DFT results

formula, case, theory, remark, result
H-covered Si(100)-(2×1) at 1 ML (one H per dimer atom), "reaction Si-H* + BCl3 → Si-BCl2* + HCl (ligand exchange on a hydrogen-ended surface), A = 1.18 nm² per surface cell", transition-state theory on HSE06-D3(BJ)//r2SCAN+rVV10, not checked against measurements, log10 of the rate constant in s⁻¹ from the adsorbed state at 300 °C 0.0; log10 of the rate constant in s⁻¹ from the adsorbed state at 400 °C 1.8
α-cristobalite SiO2(101) with 2.4 OSiMe3 and 2.4 OH per nm², "etch step (*O)Si(CH3)3 + HF(g) + NH3(g) → (*O)SiF(CH3)2 + CH4(g) + NH3(g) (HF replacing CH3, with NH3 as the proton's relay), 1.63 nm² cell", transition-state theory on HSE06-D3(BJ)//r2SCAN+rVV10, r2SCAN+rVV10 missed its lab check on barriers; a higher saddle may lie on the way, log10 of the rate constant (s⁻¹) from the adsorbed state at 25 °C -25.0; log10 of the rate constant (s⁻¹) from the adsorbed state at 250 °C -8.8; log10 of the rate constant (s⁻¹) from the adsorbed state at 600 °C -0.2